Relaxed structures from a DFT study of N on O's site near the interface of SiO2 on the polar faces of GaN

They can include metastable forms and reference structures, such as a clean host or a free molecule. Learned potentials proposed many of the starting structures, and made any amorphous part.

A periodic cell (Ga79H6N76O72Si33, charge +2, net moment 1 μB), relaxed in HSE06:
266
Lattice="11.4786 0 0 -0.4415 11.4701 0 0.483 -0.349 25.1699" pbc="T T T"
N 8.448 7.253 0.475
N 2.316 8.812 0.476
N 9.395 4.189 0.665
N 6.262 4.875 0.734
N 3.255 5.718 0.718
N 0.128 6.457 0.727
N 5.406 8.026 0.702
N 1.996 0.438 0.804
N 1.04 3.455 0.843
N 10.716 9.564 0.816
N 7.702 10.41 0.826
N 4.597 11.098 0.818
N 10.383 1.185 0.864
N 7.218 1.919 0.913
N 4.125 2.68 0.937
Ga 8.032 5.449 1.237
Ga 10.262 7.729 1.244
Ga 1.889 7.024 1.29
Ga 7.2 8.583 1.325
Ga 4.064 9.301 1.324
Ga 1.042 10.068 1.325
Ga 9.021 2.428 1.406
Ga 2.795 3.98 1.433
Ga 11.136 4.717 1.368
Ga 5.02 6.203 1.378
Ga 6.79 0.133 1.501
Ga 3.737 0.884 1.488
Ga 0.63 1.677 1.473
Ga 5.897 3.184 1.532
Ga 9.462 10.896 1.462
N 8.071 5.491 3.233
N 10.26 7.765 3.234
N 11.159 4.704 3.316
N 5.002 6.25 3.316
N 1.907 7.028 3.261
N 7.197 8.542 3.277
N 4.095 9.298 3.286
N 1.033 10.062 3.283
N 6.766 0.117 3.419
N 3.687 0.886 3.41
N 0.609 1.656 3.397
N 8.97 2.425 3.365
N 5.879 3.182 3.439
N 2.789 3.961 3.364
N 9.424 10.84 3.392
Ga 0.123 6.506 3.902
Ga 8.514 7.254 3.929
Ga 10.743 9.533 3.938
Ga 1.911 0.359 4.001
Ga 10.305 1.159 4.012
Ga 7.214 1.907 4.031
Ga 4.101 2.684 4.041
Ga 1.016 3.456 3.989
Ga 9.384 4.228 3.952
Ga 6.332 4.991 3.979
Ga 3.23 5.757 3.953
Ga 5.433 8.034 3.952
Ga 2.343 8.795 3.958
Ga 7.66 10.305 3.998
Ga 4.556 11.062 4.016
N 1.898 0.362 5.942
N 1.005 3.443 5.92
N 9.374 4.226 5.904
N 6.312 4.985 5.926
N 3.236 5.746 5.896
N 0.13 6.503 5.873
N 8.507 7.261 5.896
N 5.435 8.033 5.919
N 2.351 8.809 5.912
N 10.747 9.543 5.894
N 7.645 10.306 5.947
N 10.291 1.145 5.963
N 7.183 1.903 5.962
N 4.088 2.68 5.981
N 4.553 11.07 5.966
Ga 8.949 2.437 6.543
Ga 11.15 4.711 6.522
Ga 1.909 7.014 6.507
Ga 10.274 7.772 6.527
Ga 6.767 0.114 6.585
Ga 3.656 0.876 6.575
Ga 0.595 1.659 6.567
Ga 5.871 3.205 6.574
Ga 2.752 3.981 6.56
Ga 8.061 5.49 6.586
Ga 4.99 6.249 6.577
Ga 7.199 8.53 6.586
Ga 4.114 9.287 6.594
Ga 1.012 10.057 6.58
Ga 9.421 10.803 6.557
N 1.931 7.019 8.434
N 6.766 0.115 8.55
N 3.645 0.875 8.529
N 0.602 1.648 8.522
N 8.919 2.429 8.473
N 5.851 3.206 8.523
N 2.717 3.991 8.498
N 11.138 4.688 8.469
N 4.99 6.246 8.54
N 10.265 7.774 8.482
N 9.427 10.787 8.516
N 8.034 5.481 8.552
N 7.203 8.539 8.559
N 4.125 9.291 8.576
N 1.009 10.063 8.552
Ga 10.267 1.153 9.015
Ga 0.159 6.493 8.989
Ga 7.166 1.923 9.146
Ga 4.048 2.713 9.055
Ga 9.372 4.195 9.13
Ga 2.322 8.768 9.143
Ga 4.551 11.107 9.134
Ga 1.894 0.367 9.21
Ga 0.976 3.44 9.18
Ga 6.269 4.968 9.246
Ga 3.214 5.75 9.181
Ga 8.521 7.25 9.185
Ga 5.462 7.995 9.205
Ga 10.744 9.513 9.204
Ga 7.668 10.323 9.192
N 10.226 1.164 10.893
N 3.978 2.742 10.941
N 0.221 6.495 10.854
N 7.112 1.919 11.113
N 9.35 4.171 11.076
N 3.223 5.745 11.107
N 2.357 8.779 11.096
N 0.897 3.409 11.204
N 8.517 7.229 11.16
N 5.481 8.026 11.232
N 10.777 9.46 11.248
N 7.713 10.361 11.185
N 4.535 11.123 11.156
N 1.911 0.375 11.26
N 6.214 4.942 11.266
Ga 4.111 9.299 11.456
Ga 11.103 4.82 11.59
Ga 6.771 0.141 11.739
Ga 3.703 1.024 11.663
Ga 0.436 1.56 11.686
Ga 8.918 2.385 11.67
Ga 5.708 3.113 11.71
Ga 10.351 7.565 11.662
Ga 9.548 10.892 11.664
Ga 2.707 3.981 11.792
Ga 8.021 5.418 11.783
Ga 1.882 6.972 11.781
Ga 7.277 8.557 11.835
Ga 1.079 10.012 11.919
Ga 4.899 6.246 11.975
O 10.628 6.033 13.033
O 11.02 0.344 13.16
O 4.909 2.08 13.199
H 2.732 3.903 13.324
H 1.661 6.926 13.295
O 8.884 1.854 13.417
O 8.204 5.273 13.576
O 6.153 11.133 13.593
O 7.491 8.797 13.653
O 1.417 9.78 13.683
O 4.734 6.428 13.797
Si 9.882 0.894 14.227
Si 9.638 5.542 14.234
Si 7.282 10.127 14.487
O 3.679 10.589 14.641
O 8.614 11.014 14.681
Si 4.954 2.525 14.781
O 6.017 3.753 14.85
O 10.209 4.195 14.891
Si 2.412 9.541 14.903
O 3.079 8.082 14.963
Si 5.121 11.18 14.975
Si 3.875 6.684 15.141
O 9.677 6.764 15.29
O 3.529 2.923 15.392
O 2.797 5.471 15.36
O 10.583 1.651 15.458
O 5.5 1.195 15.553
O 1 3.452 15.746
O 6.177 10.177 15.705
Si 10.904 3.176 15.929
Si 2.491 4.015 15.998
O 7.326 5.978 16
Si 6.752 4.444 16.123
O 1.714 9.838 16.323
Si 8.542 7.002 16.398
O 4.731 6.832 16.549
O 8.32 8.623 16.515
O 7.902 3.43 16.607
O 10.614 9.979 16.781
O 5.621 4.519 17.284
O 10.311 3.342 17.442
Si 9.14 9.732 17.407
Si 0.596 9.726 17.472
O 2.613 4.13 17.585
O 8.192 11.036 17.568
Si 5.234 5.992 17.861
O 9.063 6.574 17.86
Si 8.764 3.263 17.974
O 3.803 1.218 18.221
O 0.597 8.268 18.203
O 0.919 10.878 18.571
O 8.408 1.877 18.706
O 6.561 6.495 18.687
Si 8.013 0.33 18.865
O 4.04 5.863 18.938
O 9.456 9.286 18.931
O 6.42 0.092 19.019
O 8.323 4.417 19.026
Si 2.7 4.952 18.95
Si 8.09 6.022 19.035
O 1.416 5.907 19.163
N 4.052 1.268 19.502
Si 0.947 7.404 19.533
Si 1.197 -0.074 20.093
Si 5.202 0.047 20.059
O 2.79 3.819 20.096
O 2.204 8.147 20.229
O 4.14 10.021 20.212
O 8.194 11.169 20.225
O 1.519 1.505 20.294
Si 9.438 10.151 20.309
O 8.563 6.632 20.44
Si 2.94 2.272 20.452
O 11.167 7.27 20.566
O 10.733 11.074 20.56
Si 2.849 9.395 20.996
O 1.781 10.614 21.074
Si 9.711 7.421 21.256
O 9.346 8.992 21.409
O 5.593 0.543 21.572
O 3.618 2.254 21.937
O 3.205 8.921 22.502
Si 4.851 1.516 22.636
O 9.608 6.847 22.794
O 4.974 4.515 23.466
O 11.018 4.651 23.475
O 1.165 7.545 23.508
O 5.55 9.058 23.502
O 5.941 2.201 23.576
O 9.946 2.228 23.578
O 8.352 4.308 23.578
O 2.362 4.957 23.595
O 6.946 6.646 23.639
O 4.072 0.361 23.669
O 1.349 1.102 23.696
O 7.566 -0.217 23.799
O 4.244 6.919 23.813
Si 2.309 8.59 23.827
O 8.212 8.735 23.805
O 9.775 10.768 23.762
Ga 0.797 5.824 23.944
Si 8.495 7.163 23.917
O 1.568 10.054 23.934
Si 9.814 3.758 24.006
Ga 6.615 4.001 23.97
Ga 11.017 0.891 24.064
Si 3.804 5.365 24.094
Si 5.692 7.608 24.107
Ga 5.414 10.727 24.104
Si 2.463 0.093 24.216
Si 8.331 10.274 24.218
H 1.551 3.071 24.992
H 11.169 9.318 24.969
H 7.657 1.492 25.063
H 4.737 2.324 25.094

A periodic cell (Ga79H6N76O72Si33, net moment 1 μB), relaxed in HSE06:
266
Lattice="11.4786 0 0 -0.4415 11.4701 0 0.483 -0.349 25.1699" pbc="T T T"
N 2.305 8.865 0.445
N 8.459 7.221 0.513
N 4.591 11.132 0.615
N 9.382 4.2 0.709
N 3.224 5.748 0.726
N 0.12 6.496 0.727
N 5.411 8.027 0.699
N 1.893 0.478 0.848
N 6.249 4.895 0.754
N 10.711 9.581 0.831
N 10.312 1.205 0.914
N 7.197 1.94 0.907
N 1.01 3.484 0.857
N 7.718 10.368 0.856
N 4.11 2.735 0.973
Ga 4.073 9.364 1.225
Ga 8.014 5.449 1.27
Ga 1.882 7.078 1.272
Ga 10.255 7.752 1.259
Ga 7.199 8.561 1.331
Ga 1.031 10.106 1.318
Ga 6.756 0.129 1.394
Ga 3.718 0.898 1.364
Ga 8.976 2.448 1.443
Ga 2.764 4.009 1.442
Ga 11.123 4.755 1.369
Ga 4.998 6.217 1.378
Ga 0.564 1.717 1.502
Ga 5.878 3.2 1.531
Ga 9.454 10.904 1.497
N 10.249 7.787 3.247
N 4.09 9.329 3.224
N 3.676 0.901 3.339
N 11.145 4.735 3.325
N 8.057 5.508 3.259
N 4.985 6.267 3.317
N 1.897 7.058 3.253
N 7.188 8.546 3.282
N 1.021 10.082 3.28
N 6.75 0.131 3.351
N 0.582 1.688 3.421
N 8.95 2.45 3.393
N 5.866 3.203 3.443
N 2.765 3.989 3.373
N 9.416 10.857 3.42
Ga 0.119 6.534 3.905
Ga 8.505 7.271 3.938
Ga 5.412 8.06 3.925
Ga 2.347 8.827 3.932
Ga 10.741 9.551 3.946
Ga 1.909 0.387 3.967
Ga 10.287 1.181 4.025
Ga 7.189 1.912 4.012
Ga 4.082 2.691 4.006
Ga 0.998 3.485 3.999
Ga 9.373 4.252 3.965
Ga 6.314 5.008 3.982
Ga 3.214 5.782 3.951
Ga 7.634 10.325 3.972
Ga 4.542 11.089 3.964
N 1.893 0.386 5.92
N 7.172 1.921 5.947
N 0.996 3.467 5.929
N 9.369 4.25 5.915
N 6.303 5.008 5.928
N 3.227 5.768 5.896
N 0.125 6.527 5.877
N 8.504 7.281 5.9
N 5.424 8.055 5.896
N 2.349 8.833 5.893
N 10.747 9.561 5.899
N 7.634 10.327 5.926
N 4.544 11.094 5.926
N 10.285 1.168 5.97
N 4.076 2.698 5.954
Ga 8.938 2.457 6.536
Ga 11.146 4.736 6.529
Ga 1.904 7.042 6.503
Ga 10.269 7.795 6.535
Ga 9.414 10.823 6.541
Ga 6.754 0.133 6.566
Ga 3.65 0.897 6.555
Ga 0.594 1.677 6.565
Ga 5.857 3.222 6.556
Ga 2.749 3.999 6.556
Ga 8.052 5.513 6.591
Ga 4.982 6.276 6.571
Ga 7.187 8.55 6.567
Ga 4.111 9.314 6.572
Ga 1.014 10.085 6.572
N 1.927 7.043 8.431
N 6.764 0.137 8.521
N 3.642 0.9 8.505
N 0.607 1.667 8.52
N 8.921 2.453 8.462
N 5.843 3.228 8.502
N 2.717 4.009 8.496
N 11.14 4.714 8.472
N 4.988 6.27 8.534
N 10.262 7.796 8.488
N 7.197 8.554 8.532
N 4.127 9.313 8.547
N 1.015 10.09 8.548
N 9.435 10.809 8.49
N 8.03 5.507 8.554
Ga 10.268 1.171 9.008
Ga 0.157 6.518 8.998
Ga 7.163 1.947 9.126
Ga 4.049 2.727 9.061
Ga 9.371 4.22 9.125
Ga 2.332 8.793 9.137
Ga 4.546 11.131 9.119
Ga 1.907 0.394 9.223
Ga 0.975 3.458 9.183
Ga 6.263 4.983 9.24
Ga 3.213 5.771 9.175
Ga 8.511 7.28 9.193
Ga 5.461 8.023 9.202
Ga 10.747 9.541 9.201
Ga 7.674 10.339 9.158
N 10.233 1.182 10.883
N 3.987 2.756 10.945
N 0.219 6.518 10.863
N 7.124 1.955 11.074
N 9.355 4.204 11.062
N 3.225 5.763 11.097
N 2.373 8.797 11.084
N 7.742 10.366 11.103
N 4.534 11.148 11.101
N 0.895 3.427 11.205
N 8.509 7.265 11.17
N 5.483 8.048 11.222
N 10.79 9.484 11.241
N 1.93 0.403 11.278
N 6.214 4.953 11.255
Ga 4.128 9.338 11.461
Ga 11.101 4.84 11.599
Ga 6.8 0.156 11.685
Ga 3.747 1.044 11.73
Ga 0.434 1.57 11.694
Ga 8.922 2.413 11.654
Ga 5.717 3.115 11.722
Ga 10.346 7.593 11.662
Ga 9.539 10.907 11.665
Ga 2.714 3.996 11.786
Ga 8.019 5.445 11.768
Ga 1.892 6.997 11.775
Ga 7.272 8.618 11.869
Ga 1.095 10.031 11.912
Ga 4.908 6.265 11.96
O 10.624 6.038 13.052
O 10.971 0.341 13.168
O 4.872 2.044 13.206
H 2.726 3.929 13.316
H 1.669 6.928 13.288
O 6.66 -0.159 13.426
O 8.957 1.998 13.417
O 8.19 5.289 13.557
O 7.422 8.946 13.657
O 1.474 9.755 13.655
O 4.766 6.382 13.786
Si 9.836 0.934 14.237
Si 9.607 5.569 14.244
Si 7.092 10.361 14.377
O 8.515 11.123 14.718
Si 4.946 2.399 14.816
O 6.041 3.613 14.894
O 3.106 8.036 14.944
Si 2.375 9.474 14.944
O 3.567 10.586 14.945
O 10.154 4.248 14.97
Si 3.909 6.649 15.13
O 3.497 2.879 15.343
O 2.821 5.445 15.341
O 9.613 6.812 15.28
O 10.584 1.677 15.459
O 5.411 1.16 15.73
O 0.978 3.484 15.719
O 6.13 10.229 15.684
Si 10.888 3.195 15.945
Si 2.493 3.989 15.96
O 7.357 5.829 16.032
Si 4.752 11.037 15.959
Si 6.761 4.304 16.174
O 1.517 9.596 16.294
Si 8.509 6.928 16.441
O 4.774 6.767 16.538
O 7.892 3.292 16.712
O 8.193 8.507 16.664
O 10.488 9.886 16.857
O 5.613 4.435 17.311
O 10.332 3.331 17.477
O 2.635 4.074 17.546
Si 0.483 9.612 17.501
Si 9.016 9.643 17.491
O 4.274 10.709 17.468
O 8.1 10.961 17.686
Si 5.253 5.924 17.859
O 9.097 6.449 17.868
Si 8.803 3.194 18.053
O 0.512 8.193 18.299
O 0.91 10.814 18.52
O 6.585 6.417 18.69
O 8.546 1.812 18.827
Si 2.72 4.871 18.929
O 4.045 5.812 18.919
Si 4.891 -0.249 18.995
Si 8.009 0.303 18.997
O 9.378 9.197 19.01
O 8.344 4.351 19.1
O 1.427 5.818 19.147
Si 8.117 5.958 19.063
O 6.422 0.224 19.17
N 4.026 1.222 19.189
Si 0.965 7.303 19.576
O 2.818 3.715 20.033
O 4.035 9.978 19.981
Si 1.208 -0.143 20.055
O 2.239 8.025 20.248
O 1.655 1.4 20.266
Si 3.111 2.151 20.298
O 8.172 11.088 20.34
Si 9.442 10.102 20.358
O 8.58 6.619 20.453
O 10.716 11.083 20.489
O 11.207 7.128 20.629
Si 2.872 9.347 20.93
O 1.707 10.462 21.033
Si 9.752 7.36 21.288
O 9.471 8.946 21.471
O 3.995 2.231 21.65
O 5.345 0.054 22.35
O 3.244 8.912 22.455
Si 4.836 1.499 22.802
O 9.644 6.761 22.813
O 5.723 8.971 23.428
O 4.933 4.499 23.511
O 1.132 7.657 23.528
O 9.793 2.248 23.624
O 6.046 2.257 23.575
O 8.37 4.429 23.649
O 11.061 4.613 23.553
O 2.338 5.051 23.573
O 1.118 1.182 23.74
O 6.972 6.576 23.664
O 7.787 -0.241 23.823
O 4.275 6.926 23.82
O 8.316 8.644 23.839
Si 2.307 8.703 23.782
Ga 5.601 10.713 23.789
O 9.906 10.66 23.844
O 3.689 1.074 23.938
Ga 0.775 5.907 23.936
Si 8.526 7.059 23.943
O 1.683 10.211 23.872
Ga 6.609 4.017 23.971
Ga 10.853 0.901 24.109
Si 9.798 3.784 24.055
Si 3.784 5.396 24.1
Si 5.737 7.57 24.1
Si 2.322 0.29 24.259
Si 8.442 10.175 24.258
H 1.504 3.082 25.005
H 11.136 9.351 24.986
H 7.65 1.557 25.053
H 4.67 2.4 25.129

A periodic cell (Ga79H6N76O72Si33, charge -1), relaxed in HSE06:
266
Lattice="11.4786 0 0 -0.4415 11.4701 0 0.483 -0.349 25.1699" pbc="T T T"
N 2.299 8.87 0.447
N 8.456 7.222 0.512
N 4.59 11.134 0.615
N 9.377 4.203 0.713
N 3.223 5.755 0.724
N 0.116 6.499 0.726
N 5.409 8.03 0.7
N 6.244 4.897 0.754
N 10.704 9.58 0.838
N 1.884 0.473 0.866
N 10.307 1.208 0.916
N 7.191 1.944 0.911
N 1.007 3.487 0.859
N 7.715 10.371 0.86
N 4.105 2.74 0.971
Ga 4.069 9.37 1.215
Ga 3.714 0.9 1.345
Ga 8.008 5.452 1.263
Ga 1.879 7.084 1.263
Ga 10.25 7.752 1.255
Ga 7.196 8.564 1.325
Ga 1.025 10.103 1.318
Ga 6.75 0.13 1.386
Ga 8.972 2.45 1.439
Ga 2.761 4.015 1.433
Ga 11.12 4.758 1.363
Ga 4.996 6.221 1.372
Ga 0.56 1.719 1.498
Ga 5.872 3.204 1.529
Ga 9.451 10.908 1.494
N 10.246 7.788 3.248
N 4.087 9.331 3.224
N 3.674 0.905 3.335
N 11.143 4.738 3.324
N 8.055 5.511 3.258
N 4.982 6.271 3.316
N 1.895 7.061 3.252
N 7.186 8.549 3.282
N 1.017 10.082 3.285
N 6.747 0.134 3.35
N 0.579 1.692 3.422
N 8.947 2.452 3.394
N 5.863 3.206 3.443
N 2.763 3.993 3.37
N 9.414 10.859 3.421
Ga 3.212 5.785 3.946
Ga 0.117 6.537 3.901
Ga 8.502 7.274 3.935
Ga 5.409 8.064 3.919
Ga 2.345 8.829 3.929
Ga 10.739 9.553 3.944
Ga 1.908 0.389 3.96
Ga 10.285 1.184 4.021
Ga 7.186 1.913 4.008
Ga 4.078 2.692 3.999
Ga 0.996 3.487 3.994
Ga 9.37 4.255 3.96
Ga 6.311 5.012 3.977
Ga 7.631 10.328 3.967
Ga 4.538 11.093 3.956
N 1.892 0.387 5.917
N 7.171 1.923 5.944
N 0.995 3.47 5.926
N 9.368 4.253 5.913
N 6.301 5.011 5.926
N 3.226 5.771 5.894
N 0.125 6.53 5.876
N 8.503 7.284 5.899
N 5.422 8.057 5.894
N 2.348 8.835 5.893
N 10.746 9.563 5.898
N 7.633 10.329 5.924
N 4.542 11.097 5.923
N 10.284 1.171 5.968
N 4.074 2.701 5.951
Ga 8.937 2.459 6.531
Ga 11.146 4.739 6.526
Ga 1.904 7.045 6.502
Ga 10.268 7.797 6.533
Ga 9.414 10.825 6.538
Ga 6.752 0.135 6.562
Ga 3.648 0.9 6.551
Ga 0.594 1.679 6.561
Ga 5.855 3.224 6.551
Ga 2.748 4.002 6.554
Ga 8.05 5.516 6.588
Ga 4.981 6.279 6.569
Ga 7.185 8.553 6.565
Ga 4.11 9.318 6.569
Ga 1.014 10.088 6.571
N 1.927 7.047 8.43
N 6.763 0.14 8.518
N 3.642 0.902 8.502
N 0.609 1.668 8.517
N 8.921 2.454 8.458
N 5.843 3.231 8.498
N 2.717 4.011 8.494
N 11.141 4.716 8.469
N 4.987 6.273 8.532
N 10.262 7.799 8.487
N 7.196 8.556 8.529
N 4.126 9.316 8.543
N 1.016 10.093 8.548
N 9.437 10.809 8.486
N 8.029 5.509 8.551
Ga 10.27 1.172 9.004
Ga 0.158 6.521 8.996
Ga 7.163 1.95 9.123
Ga 4.05 2.728 9.06
Ga 9.372 4.222 9.12
Ga 2.333 8.797 9.14
Ga 4.545 11.133 9.12
Ga 1.909 0.396 9.229
Ga 0.975 3.459 9.183
Ga 6.261 4.985 9.241
Ga 3.213 5.773 9.175
Ga 8.511 7.283 9.192
Ga 5.459 8.026 9.202
Ga 10.749 9.543 9.205
Ga 7.675 10.341 9.153
N 10.235 1.182 10.877
N 3.989 2.757 10.941
N 0.22 6.52 10.86
N 7.125 1.959 11.069
N 9.357 4.206 11.054
N 3.225 5.765 11.096
N 2.375 8.801 11.086
N 7.747 10.367 11.094
N 4.535 11.151 11.098
N 0.895 3.427 11.202
N 8.51 7.266 11.165
N 5.483 8.052 11.218
N 10.793 9.484 11.245
N 1.935 0.406 11.279
N 6.213 4.955 11.253
Ga 4.129 9.343 11.472
Ga 8.925 2.415 11.648
Ga 11.102 4.842 11.598
Ga 6.805 0.158 11.679
Ga 3.754 1.05 11.744
Ga 0.434 1.568 11.702
Ga 5.717 3.115 11.729
Ga 10.347 7.592 11.667
Ga 9.542 10.909 11.664
Ga 2.716 3.995 11.784
Ga 8.02 5.446 11.765
Ga 1.893 7 11.777
Ga 7.273 8.621 11.867
Ga 1.1 10.034 11.929
Ga 4.908 6.269 11.966
O 10.62 6.04 13.045
O 10.991 0.355 13.155
O 4.871 2.04 13.2
H 2.73 3.921 13.312
H 1.665 6.934 13.287
O 6.673 -0.159 13.414
O 8.969 1.999 13.407
O 8.195 5.278 13.549
O 7.425 8.944 13.649
O 1.489 9.76 13.665
O 4.77 6.4 13.785
Si 9.848 0.936 14.23
Si 9.609 5.56 14.244
Si 7.096 10.361 14.375
O 8.535 11.114 14.68
Si 4.95 2.388 14.823
O 6.045 3.606 14.882
O 3.6 10.572 14.933
O 10.169 4.236 14.95
O 3.093 8.027 14.952
Si 2.391 9.483 14.965
Si 3.906 6.646 15.136
O 3.499 2.876 15.331
O 2.823 5.432 15.305
O 9.616 6.8 15.277
O 10.593 1.673 15.451
O 5.426 1.149 15.716
O 0.986 3.478 15.71
O 6.148 10.233 15.679
Si 10.898 3.191 15.944
Si 2.501 3.987 15.961
O 7.364 5.818 16.017
Si 4.759 11.027 15.994
Si 6.764 4.294 16.169
O 1.538 9.623 16.31
Si 8.513 6.914 16.444
O 4.768 6.748 16.541
O 7.899 3.285 16.696
O 8.203 8.49 16.668
O 10.511 9.834 16.834
O 5.615 4.424 17.3
O 10.332 3.328 17.467
O 2.639 4.112 17.533
Si 0.502 9.632 17.526
Si 9.045 9.622 17.491
O 4.282 10.693 17.474
O 8.155 10.952 17.663
Si 5.25 5.905 17.868
O 9.106 6.421 17.862
Si 8.802 3.168 18.046
O 0.567 8.211 18.322
O 0.847 10.855 18.529
O 6.596 6.396 18.681
O 8.552 1.784 18.804
O 4.059 5.791 18.938
Si 4.829 -0.169 19.016
Si 8 0.269 18.973
Si 2.727 4.845 18.956
O 9.409 9.178 19.009
O 6.439 0.152 19.111
O 8.346 4.326 19.095
Si 8.124 5.932 19.059
N 3.921 1.147 19.241
O 1.447 5.822 19.163
Si 1 7.309 19.599
O 2.805 3.684 20.029
O 4.074 9.953 19.982
Si 1.224 -0.092 20.077
Si 3.104 2.084 20.276
O 2.262 8.008 20.308
O 8.188 11.074 20.321
O 1.557 1.446 20.407
O 8.593 6.589 20.449
Si 9.462 10.096 20.354
O 10.734 11.052 20.532
O 11.217 7.129 20.634
Si 2.901 9.373 20.917
O 1.714 10.458 21.023
Si 9.757 7.355 21.275
O 9.447 8.931 21.467
O 3.871 2.259 21.742
O 5.359 0.086 22.325
O 3.247 8.959 22.479
Si 4.791 1.509 22.786
O 9.643 6.757 22.812
O 5.739 8.989 23.443
O 4.946 4.538 23.502
O 1.126 7.657 23.529
O 9.782 2.246 23.637
O 6.001 2.26 23.601
O 11.056 4.612 23.564
O 2.336 5.059 23.583
O 8.36 4.423 23.655
O 6.973 6.589 23.663
O 7.785 -0.226 23.84
O 1.126 1.208 23.782
O 4.27 6.947 23.825
Si 2.29 8.718 23.768
O 8.325 8.652 23.848
Ga 5.592 10.739 23.759
Ga 0.771 5.91 23.926
Si 8.528 7.067 23.935
O 1.617 10.203 23.897
O 9.906 10.665 23.856
O 3.716 0.995 23.98
Ga 6.599 4.003 23.962
Ga 10.858 0.905 24.099
Si 9.79 3.784 24.057
Si 3.785 5.412 24.092
Si 5.736 7.581 24.097
Si 2.314 0.279 24.27
Si 8.439 10.184 24.259
H 1.499 3.076 25.007
H 11.135 9.354 24.993
H 7.643 1.559 25.057
H 4.685 2.401 25.126
